Computed values

HfTiN2 [Pmmn]; PET-OMat-S (machine-learned potential); G_H 142.6 GPa; modulus of elasticity (Hill average) 359.6 GPa; ν_VRH 0.261; aggregate compressional wave velocity V_P 6.701 km s⁻¹; S-wave velocity of the polycrystalline material 3.811 km s⁻¹; elastic-constant Debye temperature T_D 571.4 K